At the r²SCAN+rVV10 level, RbCu5S3 [Pmma] shows a formation energy of -0.46 eV/atom.

At the r²SCAN+U level, the (110) surface of ZnMnSnO4 [P4122] shows an ionization energy of 5.48 eV.

According to r²SCAN+D4, ZrMo2O8 [C2/m] has a computed band gap of 3.60 eV.

At the DFT (r2SCAN) level, a (132)-oriented Dy2Au3Ga5 surface [Cmc21] shows a surface energy of 1.05 J/m2.

At the DFT (r2SCAN) level, a (211)-oriented La3Lu2Ga3O12 garnet surface (remark: may be polar) shows a surface energy of 1.56 J/m2.

At the DFT (r2SCAN) level, Mn2ZnGa [P4/mmm] shows a mean energy of a set of vacancies of 1.15 eV.

At the DFT (r2SCAN) level, AlSiCN [P3m1] shows a net magnetic moment of 0.00 μB/atom.

At the r²SCANh level, In7AlSi8O28 [C2] shows a volume of 11.6 Å³/atom.